4H-carborundum [#186], point defect Os_Si, 4H polytype, charge -1, spin 1/2, on the hexagonal site of Si, about Cs symmetry, nucleus: Si with 4 C at 1.87 to 1.90 Å, 3.09 Å from the atom with the most spin by DD-PBE0 on HSE06 geometries (remark: the isotropic part lacks core polarization) -> ²⁹Si isotropic hf coupling (Axx + Ayy + Azz)/3 -23.0 MHz, axial spin-dipolar term b of the ²⁹Si A-tensor (A∥ = a_iso + 2b) -1.38 MHz